Calculated properties

At the r²SCAN level, an O atom (bonded to 1 Ga and 2 Zn at 1.81 to 1.95 Å) in low-density a-InGaZnO4 (ρ = 5.53 g/cm³) (sample 7, generated by quenching, no defect introduced) (remark: such values missed their lab check; a learned potential made the glass) shows a quadrupole coupling C_Q of ¹⁷O of 3.41 MHz and a field-gradient asymmetry η of 0.57.